Calculated properties

- a single Mo adatom on Mo(110) under 3% of biaxial compression: r²SCAN+rVV10 shortest distance to an Mo atom at the most stable adsorption site 2.40 Å, perpendicular height over the clean surface's highest atom, in the most favorable site 1.86 Å, QTAIM (Bader) charge at the minimum-energy site -0.07 e, abs(μ_spin) on the adatom (Hirshfeld, lowest site) 0.00 μ_B